Relaxed structures from a DFT study of Rh on Pt's site at the coherent twin boundary on (111) in Pt (Fm-3m)

They can include metastable forms and reference structures, such as a clean host or a free molecule. Learned potentials proposed many of the starting structures, and made any amorphous part.

A guest at one site (Pt191Rh), relaxed in r2SCAN:
192
Lattice="8.3613 -4.8274 0 0 9.6548 0 0 0 36.4897" pbc="T T T"
Pt 5.578 -3.221 2.242
Pt 4.183 -0.806 2.242
Pt 6.972 -0.806 2.242
Pt 5.57 1.606 2.242
Pt 1.394 4.026 2.242
Pt 4.176 4.021 2.242
Pt 6.965 4.021 2.242
Pt 0 6.441 2.242
Pt 2.788 6.441 2.242
Pt 1.394 -0.794 2.256
Pt 0.009 1.604 2.256
Pt 2.778 1.604 2.256
Pt 6.983 -4.023 4.513
Pt 2.779 -1.595 4.513
Pt 5.574 -1.609 4.513
Rh 1.394 0.805 4.516
Pt 4.165 0.804 4.513
Pt 6.968 0.805 4.513
Pt 0.008 3.205 4.513
Pt 2.779 3.205 4.513
Pt 5.574 3.218 4.513
Pt 1.394 5.632 4.513
Pt 4.181 5.632 4.513
Pt 0.008 8.059 4.513
Pt 4.177 -2.412 6.78
Pt 6.966 -2.413 6.781
Pt 0.009 0.005 6.768
Pt 2.778 0.005 6.768
Pt 5.571 0.002 6.78
Pt 1.394 2.404 6.768
Pt 4.183 2.415 6.781
Pt 6.972 2.415 6.78
Pt 0 4.823 6.78
Pt 2.787 4.823 6.78
Pt 5.578 4.83 6.78
Pt 1.394 7.239 6.781
Pt 5.573 -3.217 9.082
Pt 1.394 -0.805 9.077
Pt 4.18 -0.804 9.079
Pt 6.966 -0.804 9.082
Pt -0.001 1.609 9.077
Pt 2.788 1.609 9.077
Pt 5.575 1.61 9.082
Pt 1.394 4.022 9.079
Pt 4.182 4.023 9.082
Pt 6.969 4.023 9.079
Pt 0 6.435 9.082
Pt 2.787 6.435 9.082
Pt 4.18 -2.413 11.384
Pt 6.968 -2.414 11.383
Pt 0 0 11.382
Pt 2.787 0 11.382
Pt 5.574 0 11.384
Pt 1.394 2.413 11.382
Pt 4.18 2.413 11.383
Pt 6.968 2.414 11.384
Pt 0 4.827 11.384
Pt 2.787 4.827 11.384
Pt 5.575 4.828 11.384
Pt 1.394 7.242 11.383
Pt 6.968 -4.023 13.655
Pt 2.787 -1.609 13.655
Pt 5.575 -1.609 13.655
Pt 1.394 0.805 13.654
Pt 4.181 0.804 13.655
Pt 6.968 0.805 13.656
Pt 0 3.218 13.655
Pt 2.787 3.218 13.655
Pt 5.574 3.218 13.655
Pt 1.394 5.632 13.655
Pt 4.181 5.632 13.656
Pt 0 8.046 13.655
Pt 5.574 -3.218 15.93
Pt 1.394 -0.804 15.93
Pt 4.181 -0.805 15.93
Pt 6.968 -0.805 15.93
Pt 0 1.609 15.93
Pt 2.787 1.609 15.93
Pt 5.574 1.609 15.93
Pt 1.394 4.023 15.93
Pt 4.181 4.023 15.93
Pt 6.968 4.023 15.93
Pt 0 6.437 15.93
Pt 2.787 6.437 15.93
Pt 4.181 -2.414 18.207
Pt 6.968 -2.414 18.207
Pt 0 0 18.207
Pt 2.787 0 18.207
Pt 5.574 0 18.207
Pt 1.394 2.414 18.207
Pt 4.181 2.414 18.207
Pt 6.968 2.414 18.207
Pt 0 4.827 18.207
Pt 2.787 4.827 18.207
Pt 5.574 4.827 18.207
Pt 1.394 7.241 18.207
Pt 6.968 -4.023 20.483
Pt 2.787 -1.609 20.483
Pt 5.574 -1.609 20.483
Pt 1.394 0.805 20.483
Pt 4.181 0.805 20.483
Pt 6.968 0.805 20.483
Pt 0 3.218 20.483
Pt 2.787 3.218 20.483
Pt 5.574 3.218 20.483
Pt 1.394 5.632 20.483
Pt 4.181 5.632 20.483
Pt 0 8.046 20.483
Pt 5.574 -3.218 22.758
Pt 1.394 -0.805 22.758
Pt 4.181 -0.805 22.758
Pt 6.968 -0.805 22.758
Pt 0 1.609 22.758
Pt 2.787 1.609 22.758
Pt 5.574 1.609 22.758
Pt 1.394 4.023 22.758
Pt 4.181 4.023 22.758
Pt 6.968 4.023 22.758
Pt 0 6.437 22.758
Pt 2.787 6.437 22.758
Pt 4.181 -2.414 25.029
Pt 6.968 -2.414 25.029
Pt 0 0 25.03
Pt 2.787 0 25.03
Pt 5.574 0 25.029
Pt 1.394 2.413 25.03
Pt 4.181 2.414 25.029
Pt 6.968 2.414 25.029
Pt 0 4.827 25.029
Pt 2.787 4.827 25.029
Pt 5.574 4.827 25.029
Pt 1.394 7.241 25.029
Pt 6.968 -4.023 27.331
Pt 2.787 -1.609 27.331
Pt 5.574 -1.609 27.331
Pt 1.394 0.805 27.332
Pt 4.181 0.805 27.331
Pt 6.968 0.805 27.331
Pt 0 3.218 27.331
Pt 2.787 3.218 27.331
Pt 5.574 3.218 27.331
Pt 1.394 5.632 27.331
Pt 4.181 5.632 27.331
Pt 0 8.046 27.331
Pt 4.181 -2.414 29.633
Pt 6.968 -2.414 29.633
Pt 0 0 29.634
Pt 2.787 0 29.634
Pt 5.574 0 29.633
Pt 1.394 2.414 29.634
Pt 4.18 2.414 29.633
Pt 6.968 2.414 29.633
Pt 0 4.827 29.633
Pt 2.787 4.827 29.633
Pt 5.574 4.827 29.633
Pt 1.394 7.241 29.633
Pt 5.574 -3.218 31.904
Pt 1.394 -0.804 31.906
Pt 4.18 -0.804 31.904
Pt 6.968 -0.805 31.904
Pt 0 1.609 31.906
Pt 2.787 1.609 31.906
Pt 5.574 1.609 31.904
Pt 1.394 4.022 31.904
Pt 4.18 4.023 31.904
Pt 6.968 4.023 31.904
Pt 0 6.437 31.904
Pt 2.787 6.437 31.904
Pt 6.968 -4.023 34.181
Pt 2.787 -1.609 34.181
Pt 5.574 -1.609 34.178
Pt 1.394 0.805 34.183
Pt 4.181 0.805 34.181
Pt 6.968 0.805 34.178
Pt 0 3.218 34.181
Pt 2.787 3.218 34.181
Pt 5.574 3.218 34.178
Pt 1.394 5.632 34.178
Pt 4.181 5.632 34.178
Pt 0 8.046 34.181
Pt 4.184 -2.414 36.455
Pt 6.971 -2.416 36.459
Pt 0 0 36.461
Pt 2.787 0 36.461
Pt 5.576 -0.002 36.455
Pt 1.394 2.414 36.461
Pt 4.177 2.412 36.459
Pt 6.965 2.413 36.455
Pt 0.001 4.83 36.455
Pt 2.786 4.83 36.455
Pt 5.572 4.825 36.455
Pt 1.394 7.245 36.459

A guest at one site (Pt191Rh), relaxed in r2SCAN:
192
Lattice="8.3613 -4.8274 0 0 9.6548 0 0 0 36.4897" pbc="T T T"
Pt 5.574 -3.218 2.239
Pt 1.401 -0.791 2.239
Pt 4.173 -0.791 2.239
Pt 6.968 -0.804 2.239
Pt 0.015 1.609 2.239
Rh 2.787 1.609 2.238
Pt 5.559 1.609 2.239
Pt 1.401 4.01 2.239
Pt 4.173 4.01 2.239
Pt 6.968 4.023 2.239
Pt 0 6.437 2.239
Pt 2.787 6.436 2.239
Pt 6.972 -4.02 4.51
Pt 5.57 -1.607 4.51
Pt 8.359 -1.608 4.51
Pt 1.403 0.81 4.495
Pt 4.171 0.81 4.495
Pt 6.964 0.808 4.51
Pt 2.787 3.208 4.495
Pt 5.577 3.22 4.51
Pt 1.393 5.627 4.51
Pt 4.181 5.627 4.51
Pt 0.005 8.048 4.51
Pt 2.787 8.043 4.51
Pt 6.965 -2.411 6.782
Pt 0.004 0.002 6.778
Pt 2.787 -0.001 6.775
Pt 5.57 0.002 6.778
Pt 8.358 0.001 6.782
Pt 1.393 2.414 6.775
Pt 4.181 2.414 6.775
Pt 6.97 2.416 6.782
Pt 2.787 4.823 6.778
Pt 5.578 4.828 6.782
Pt 1.395 7.238 6.782
Pt 4.18 7.238 6.782
Pt 5.574 -3.218 9.084
Pt 1.392 -0.804 9.081
Pt 4.182 -0.804 9.081
Pt 6.97 -0.806 9.085
Pt 0 1.608 9.081
Pt 2.787 1.609 9.077
Pt 5.574 1.608 9.081
Pt 1.395 4.023 9.081
Pt 4.179 4.023 9.081
Pt 6.965 4.021 9.085
Pt 0 6.437 9.084
Pt 2.787 6.44 9.085
Pt 4.181 -2.413 11.385
Pt 6.968 -2.415 11.385
Pt 0 0 11.384
Pt 2.787 0.001 11.382
Pt 5.575 0 11.384
Pt 1.394 2.413 11.382
Pt 4.18 2.413 11.382
Pt 6.967 2.413 11.385
Pt 0.001 4.827 11.385
Pt 2.787 4.828 11.384
Pt 5.573 4.827 11.385
Pt 1.393 7.242 11.385
Pt 6.968 -4.023 13.657
Pt 2.787 -1.609 13.656
Pt 5.574 -1.609 13.657
Pt 1.394 0.805 13.655
Pt 4.181 0.805 13.655
Pt 6.968 0.804 13.657
Pt 0 3.218 13.656
Pt 2.787 3.218 13.655
Pt 5.574 3.218 13.656
Pt 1.394 5.632 13.657
Pt 4.181 5.632 13.657
Pt 0 8.046 13.657
Pt 5.574 -3.218 15.931
Pt 1.394 -0.804 15.931
Pt 4.181 -0.804 15.931
Pt 6.968 -0.805 15.931
Pt 0 1.609 15.931
Pt 2.787 1.609 15.93
Pt 5.574 1.609 15.931
Pt 1.394 4.023 15.931
Pt 4.181 4.023 15.931
Pt 6.968 4.023 15.931
Pt 0 6.437 15.931
Pt 2.787 6.436 15.931
Pt 4.181 -2.414 18.207
Pt 6.968 -2.414 18.207
Pt 0 0 18.207
Pt 2.787 0 18.207
Pt 5.574 0 18.207
Pt 1.394 2.414 18.207
Pt 4.181 2.414 18.207
Pt 6.968 2.414 18.207
Pt 0 4.827 18.207
Pt 2.787 4.827 18.207
Pt 5.574 4.827 18.207
Pt 1.394 7.241 18.207
Pt 6.968 -4.023 20.484
Pt 2.787 -1.609 20.484
Pt 5.574 -1.609 20.484
Pt 1.394 0.805 20.484
Pt 4.181 0.805 20.484
Pt 6.968 0.805 20.484
Pt 0 3.218 20.484
Pt 2.787 3.218 20.484
Pt 5.574 3.218 20.484
Pt 1.394 5.632 20.484
Pt 4.181 5.632 20.484
Pt 0 8.046 20.484
Pt 5.574 -3.218 22.758
Pt 1.394 -0.805 22.758
Pt 4.181 -0.805 22.758
Pt 6.968 -0.804 22.758
Pt 0 1.609 22.758
Pt 2.787 1.609 22.759
Pt 5.574 1.609 22.758
Pt 1.394 4.023 22.758
Pt 4.181 4.023 22.758
Pt 6.968 4.023 22.758
Pt 0 6.437 22.758
Pt 2.787 6.436 22.758
Pt 4.181 -2.414 25.03
Pt 6.968 -2.414 25.03
Pt 0 0 25.03
Pt 2.787 0 25.03
Pt 5.574 0 25.03
Pt 1.394 2.414 25.03
Pt 4.181 2.414 25.03
Pt 6.968 2.414 25.03
Pt 0 4.827 25.03
Pt 2.787 4.827 25.03
Pt 5.574 4.827 25.03
Pt 1.394 7.241 25.03
Pt 6.968 -4.023 27.331
Pt 2.787 -1.609 27.332
Pt 5.574 -1.609 27.331
Pt 1.393 0.804 27.333
Pt 4.181 0.804 27.333
Pt 6.968 0.805 27.331
Pt 0 3.218 27.332
Pt 2.787 3.218 27.333
Pt 5.574 3.218 27.332
Pt 1.393 5.632 27.331
Pt 4.181 5.632 27.331
Pt 0 8.046 27.331
Pt 4.181 -2.413 29.633
Pt 6.968 -2.414 29.633
Pt 0 0 29.633
Pt 2.787 0 29.635
Pt 5.574 0 29.633
Pt 1.394 2.414 29.635
Pt 4.18 2.414 29.635
Pt 6.967 2.413 29.633
Pt 0 4.827 29.633
Pt 2.787 4.827 29.633
Pt 5.574 4.827 29.633
Pt 1.394 7.242 29.633
Pt 5.574 -3.218 31.904
Pt 1.394 -0.804 31.907
Pt 4.181 -0.804 31.907
Pt 6.968 -0.805 31.903
Pt 0 1.609 31.907
Pt 2.787 1.609 31.91
Pt 5.574 1.609 31.907
Pt 1.394 4.023 31.907
Pt 4.18 4.023 31.907
Pt 6.967 4.023 31.903
Pt 0 6.437 31.904
Pt 2.787 6.437 31.903
Pt 2.787 -1.605 34.183
Pt 5.577 -1.61 34.179
Pt 1.393 0.804 34.185
Pt 4.181 0.804 34.185
Pt 6.97 0.802 34.179
Pt 0.004 3.216 34.183
Pt 2.787 3.219 34.185
Pt 5.57 3.216 34.183
Pt 8.358 3.218 34.179
Pt 1.395 5.635 34.179
Pt 4.18 5.635 34.179
Pt 6.966 5.63 34.179
Pt 4.181 -2.409 36.456
Pt 6.972 -2.417 36.456
Pt 2.787 0.01 36.47
Pt 5.577 -0.001 36.455
Pt 1.403 2.408 36.47
Pt 4.172 2.408 36.47
Pt 6.964 2.411 36.456
Pt 0.004 4.826 36.456
Pt 2.787 4.83 36.455
Pt 5.57 4.826 36.456
Pt 8.359 4.826 36.455
Pt 1.393 7.246 36.456

A guest at one site (Pt191Rh), relaxed in r2SCAN:
192
Lattice="8.3613 -4.8274 0 0 9.6548 0 0 0 36.4897" pbc="T T T"
Pt 5.572 -3.217 2.236
Pt 1.385 -0.799 2.221
Pt 4.177 -0.802 2.235
Pt 6.967 -0.809 2.235
Pt 0 1.599 2.221
Pt 2.79 1.611 2.236
Pt 5.579 1.611 2.235
Pt 1.394 4.018 2.235
Pt 4.185 4.026 2.235
Pt 6.977 4.028 2.221
Pt 0 6.433 2.236
Pt 2.783 6.438 2.235
Pt 6.967 -4.023 4.504
Pt 2.783 -1.607 4.507
Pt 5.571 -1.608 4.511
Pt 1.394 0.805 4.504
Pt 4.183 0.807 4.511
Pt 6.969 0.801 4.511
Pt 0 3.214 4.507
Pt 2.79 3.219 4.511
Pt 5.578 3.221 4.507
Pt 1.393 5.629 4.511
Pt 4.178 5.634 4.511
Pt 0 8.045 4.504
Pt 4.18 -2.413 6.783
Pt 6.968 -2.414 6.78
Pt 0 0 6.777
Pt 2.787 0 6.78
Pt 5.574 0 6.783
Pt 1.394 2.413 6.78
Pt 4.181 2.414 6.783
Pt 6.968 2.414 6.78
Pt 0 4.827 6.783
Pt 2.787 4.827 6.783
Pt 5.574 4.828 6.78
Pt 1.393 7.241 6.78
Pt 5.575 -3.219 9.083
Pt 1.393 -0.805 9.082
Pt 4.181 -0.805 9.084
Pt 6.968 -0.804 9.084
Pt 0 1.609 9.082
Pt 2.786 1.609 9.083
Pt 5.574 1.609 9.084
Pt 1.393 4.023 9.084
Pt 4.18 4.022 9.084
Pt 6.968 4.023 9.082
Pt 0 6.438 9.083
Pt 2.788 6.437 9.084
Pt 4.181 -2.414 11.386
Pt 6.968 -2.414 11.385
Pt 0 0 11.384
Pt 2.787 0 11.385
Pt 5.574 0 11.386
Pt 1.393 2.414 11.385
Pt 4.181 2.414 11.386
Pt 6.968 2.414 11.385
Pt 0 4.828 11.386
Pt 2.787 4.827 11.386
Pt 5.574 4.827 11.385
Pt 1.394 7.241 11.385
Pt 6.968 -4.023 13.656
Pt 2.787 -1.609 13.657
Pt 5.574 -1.609 13.657
Pt 1.394 0.805 13.656
Pt 4.181 0.805 13.657
Pt 6.968 0.805 13.657
Pt 0 3.218 13.657
Pt 2.787 3.218 13.657
Pt 5.574 3.218 13.657
Pt 1.394 5.632 13.657
Pt 4.181 5.632 13.657
Pt 0 8.046 13.656
Pt 5.574 -3.218 15.931
Pt 1.394 -0.805 15.931
Pt 4.181 -0.805 15.931
Pt 6.968 -0.805 15.931
Pt 0 1.609 15.931
Pt 2.787 1.609 15.931
Pt 5.574 1.609 15.931
Pt 1.394 4.023 15.931
Pt 4.181 4.023 15.931
Pt 6.968 4.023 15.931
Pt 0 6.437 15.931
Pt 2.787 6.437 15.931
Pt 4.181 -2.414 18.208
Pt 6.968 -2.414 18.208
Pt 0 0 18.208
Pt 2.787 0 18.208
Pt 5.574 0 18.208
Pt 1.394 2.414 18.208
Pt 4.181 2.414 18.208
Pt 6.968 2.414 18.208
Pt 0 4.827 18.208
Pt 2.787 4.827 18.208
Pt 5.574 4.827 18.208
Pt 1.394 7.241 18.208
Pt 6.968 -4.023 20.484
Pt 2.787 -1.609 20.484
Pt 5.574 -1.609 20.484
Pt 1.394 0.805 20.484
Pt 4.181 0.805 20.484
Pt 6.968 0.805 20.484
Pt 0 3.218 20.484
Pt 2.787 3.218 20.484
Pt 5.574 3.218 20.484
Pt 1.394 5.632 20.484
Pt 4.181 5.632 20.484
Pt 0 8.046 20.484
Pt 5.574 -3.218 22.759
Pt 1.394 -0.805 22.759
Pt 4.181 -0.805 22.759
Pt 6.968 -0.805 22.759
Pt 0 1.609 22.759
Pt 2.787 1.609 22.759
Pt 5.574 1.609 22.759
Pt 1.394 4.023 22.759
Pt 4.181 4.023 22.759
Pt 6.968 4.023 22.759
Pt 0 6.437 22.759
Pt 2.787 6.437 22.759
Pt 4.181 -2.414 25.03
Pt 6.968 -2.414 25.031
Pt 0 0 25.031
Pt 2.787 0 25.031
Pt 5.574 0 25.03
Pt 1.394 2.414 25.031
Pt 4.181 2.414 25.03
Pt 6.968 2.414 25.031
Pt 0 4.827 25.03
Pt 2.787 4.827 25.03
Pt 5.574 4.827 25.031
Pt 1.393 7.241 25.031
Pt 6.968 -4.023 27.334
Pt 2.786 -1.609 27.332
Pt 5.574 -1.609 27.332
Pt 1.393 0.805 27.334
Pt 4.181 0.805 27.332
Pt 6.968 0.804 27.332
Pt 0 3.217 27.332
Pt 2.788 3.218 27.332
Pt 5.575 3.219 27.332
Pt 1.393 5.632 27.332
Pt 4.18 5.632 27.332
Pt 0 8.046 27.334
Pt 4.181 -2.414 29.632
Pt 6.968 -2.414 29.636
Pt 0 0 29.638
Pt 2.787 0 29.636
Pt 5.574 0 29.632
Pt 1.393 2.414 29.636
Pt 4.18 2.413 29.632
Pt 6.968 2.414 29.636
Pt 0 4.828 29.632
Pt 2.787 4.827 29.632
Pt 5.574 4.827 29.636
Pt 1.394 7.241 29.636
Pt 5.578 -3.221 31.909
Pt 1.394 -0.805 31.911
Pt 4.183 -0.807 31.905
Pt 6.969 -0.801 31.905
Pt 0 1.61 31.911
Pt 2.783 1.607 31.909
Pt 5.571 1.608 31.905
Pt 1.393 4.026 31.905
Pt 4.178 4.02 31.905
Pt 6.967 4.023 31.911
Pt 0 6.441 31.909
Pt 2.79 6.436 31.905
Pt 6.977 -4.028 34.194
Pt 2.79 -1.611 34.179
Pt 5.579 -1.611 34.18
Pt 1.385 0.799 34.194
Pt 4.177 0.802 34.18
Pt 6.967 0.809 34.18
Pt 0 3.221 34.179
Pt 2.783 3.216 34.18
Pt 5.572 3.217 34.179
Pt 1.394 5.637 34.18
Pt 4.185 5.629 34.18
Pt 0 8.056 34.194
Pt 4.181 -2.414 36.453
Pt 6.975 -2.427 36.453
Rh 0 0 36.453
Pt 2.772 0 36.453
Pt 5.574 0 36.453
Pt 1.386 2.4 36.453
Pt 4.181 2.414 36.453
Pt 6.975 2.427 36.453
Pt 0 4.827 36.453
Pt 2.787 4.827 36.453
Pt 5.59 4.827 36.453
Pt 1.386 7.254 36.453

A guest at one site (Pt191Rh, net moment 7.7 μB), relaxed in r2SCAN:
192
Lattice="8.3613 -4.8274 0 0 9.6548 0 0 0 36.4897" pbc="T T T"
Pt 5.574 -3.218 2.24
Pt 1.394 -0.804 2.245
Pt 4.181 -0.804 2.245
Pt 6.968 -0.805 2.24
Pt 0 1.609 2.245
Pt 5.574 1.609 2.245
Pt 1.394 4.023 2.245
Pt 4.18 4.023 2.245
Pt 6.967 4.023 2.24
Pt 0 6.437 2.24
Pt 2.787 6.437 2.24
Pt 2.787 1.609 2.25
Pt 2.787 -1.604 4.521
Pt 5.578 -1.61 4.516
Pt 1.393 0.804 4.526
Pt 4.181 0.804 4.526
Pt 6.97 0.801 4.516
Pt 0.004 3.216 4.521
Pt 2.787 3.219 4.526
Pt 5.57 3.216 4.521
Pt 8.357 3.218 4.516
Pt 1.395 5.636 4.516
Pt 4.179 5.636 4.516
Pt 6.965 5.629 4.516
Pt 4.182 -2.408 6.788
Pt 6.972 -2.418 6.788
Pt 2.787 0.01 6.806
Pt 5.579 -0.003 6.788
Pt 1.402 2.409 6.806
Pt 4.172 2.409 6.806
Pt 6.964 2.41 6.788
Pt 0.005 4.826 6.788
Pt 2.787 4.833 6.788
Pt 5.569 4.826 6.788
Pt 8.357 4.825 6.788
Pt 1.392 7.247 6.788
Pt 5.574 -3.218 9.085
Pt 1.401 -0.79 9.085
Pt 4.173 -0.79 9.085
Pt 6.968 -0.805 9.085
Pt 0.016 1.609 9.085
Rh 2.787 1.609 9.085
Pt 5.558 1.609 9.085
Pt 1.402 4.009 9.085
Pt 4.172 4.009 9.085
Pt 6.967 4.023 9.085
Pt 0 6.437 9.085
Pt 2.787 6.437 9.085
Pt 4.182 -2.408 11.383
Pt 6.972 -2.418 11.383
Pt 2.787 0.01 11.365
Pt 5.579 -0.003 11.382
Pt 1.402 2.409 11.365
Pt 4.172 2.409 11.365
Pt 6.964 2.41 11.383
Pt 0.005 4.826 11.383
Pt 2.787 4.833 11.382
Pt 5.569 4.826 11.383
Pt 8.357 4.825 11.382
Pt 1.392 7.247 11.383
Pt 2.787 -1.604 13.65
Pt 1.393 0.804 13.644
Pt 4.181 0.804 13.644
Pt 0.004 3.216 13.65
Pt 2.787 3.219 13.644
Pt 5.57 3.216 13.65
Pt 5.578 -1.61 13.655
Pt 6.97 0.801 13.655
Pt 8.357 3.218 13.655
Pt 1.395 5.636 13.655
Pt 4.179 5.636 13.655
Pt 6.965 5.629 13.655
Pt 5.574 -3.218 15.93
Pt 1.394 -0.804 15.925
Pt 4.181 -0.804 15.925
Pt 6.968 -0.805 15.931
Pt 0 1.609 15.925
Pt 2.787 1.609 15.92
Pt 5.574 1.609 15.925
Pt 1.394 4.023 15.925
Pt 4.18 4.023 15.925
Pt 6.967 4.023 15.931
Pt 0 6.437 15.93
Pt 2.787 6.437 15.931
Pt 4.181 -2.413 18.206
Pt 6.968 -2.414 18.206
Pt 0.001 0 18.205
Pt 2.787 0 18.201
Pt 5.574 0 18.205
Pt 1.394 2.413 18.201
Pt 4.18 2.413 18.201
Pt 6.967 2.413 18.206
Pt 0 4.827 18.206
Pt 2.787 4.827 18.205
Pt 5.574 4.827 18.206
Pt 1.394 7.242 18.206
Pt 6.968 -4.023 20.482
Pt 2.787 -1.609 20.481
Pt 5.574 -1.609 20.482
Pt 1.394 0.805 20.479
Pt 4.181 0.805 20.479
Pt 6.968 0.804 20.482
Pt 0 3.218 20.481
Pt 2.787 3.218 20.479
Pt 5.574 3.218 20.481
Pt 1.394 5.632 20.482
Pt 4.181 5.632 20.482
Pt 0 8.046 20.482
Pt 5.574 -3.218 22.757
Pt 1.394 -0.804 22.756
Pt 4.181 -0.804 22.756
Pt 6.968 -0.805 22.757
Pt 0 1.609 22.756
Pt 2.787 1.609 22.754
Pt 5.574 1.609 22.756
Pt 1.394 4.023 22.756
Pt 4.18 4.023 22.756
Pt 6.967 4.023 22.757
Pt 0 6.437 22.757
Pt 2.787 6.437 22.757
Pt 4.181 -2.413 25.028
Pt 6.968 -2.414 25.028
Pt 0 0 25.028
Pt 2.787 0 25.027
Pt 5.574 0 25.028
Pt 1.394 2.413 25.027
Pt 4.18 2.413 25.027
Pt 6.967 2.414 25.028
Pt 0 4.827 25.028
Pt 2.787 4.827 25.028
Pt 5.574 4.827 25.028
Pt 1.394 7.241 25.028
Pt 6.968 -4.023 27.33
Pt 2.787 -1.609 27.33
Pt 5.574 -1.609 27.33
Pt 1.394 0.805 27.33
Pt 4.181 0.805 27.33
Pt 6.968 0.805 27.33
Pt 0 3.218 27.33
Pt 2.787 3.218 27.33
Pt 5.574 3.218 27.33
Pt 1.394 5.632 27.33
Pt 4.181 5.632 27.33
Pt 0 8.046 27.33
Pt 4.181 -2.413 29.632
Pt 6.968 -2.414 29.632
Pt 0 0 29.632
Pt 2.787 0 29.633
Pt 5.574 0 29.632
Pt 1.394 2.413 29.633
Pt 4.18 2.413 29.633
Pt 6.967 2.414 29.632
Pt 0 4.827 29.632
Pt 2.787 4.827 29.632
Pt 5.574 4.827 29.632
Pt 1.394 7.241 29.632
Pt 5.574 -3.218 31.903
Pt 1.394 -0.804 31.904
Pt 4.181 -0.804 31.904
Pt 6.968 -0.805 31.904
Pt 0 1.609 31.904
Pt 2.787 1.609 31.907
Pt 5.574 1.609 31.904
Pt 1.394 4.023 31.904
Pt 4.18 4.023 31.904
Pt 6.967 4.023 31.904
Pt 0 6.437 31.903
Pt 2.787 6.437 31.904
Pt 6.968 -4.023 34.178
Pt 2.787 -1.609 34.179
Pt 5.574 -1.609 34.178
Pt 1.394 0.805 34.181
Pt 4.181 0.805 34.181
Pt 6.968 0.804 34.178
Pt 0 3.218 34.179
Pt 2.787 3.218 34.181
Pt 5.574 3.218 34.179
Pt 1.394 5.632 34.178
Pt 4.181 5.632 34.178
Pt 0 8.046 34.178
Pt 4.181 -2.413 36.455
Pt 6.968 -2.414 36.455
Pt 0.001 0 36.456
Pt 2.787 0 36.459
Pt 5.574 0 36.456
Pt 1.394 2.413 36.459
Pt 4.18 2.413 36.459
Pt 6.967 2.413 36.455
Pt 0 4.827 36.455
Pt 2.787 4.827 36.456
Pt 5.574 4.827 36.455
Pt 1.394 7.242 36.455
